First-principles data

crystal, theory, remark, diffusion barrier of the F_AlV_Al pair along [1-10] [eV], diffusion barrier of the F_AlV_Al pair along [11-1] [eV], interstitial F migration energy along [1-10] [eV], interstitial F migration energy along [11-1] [eV]
F diffusion along the Σ3(112)[1-10] symmetric tilt GB in fcc Al, PBEsol, the same calculation in r2SCAN missed its lab check, 0.53, 0.78, 0.18, 0.64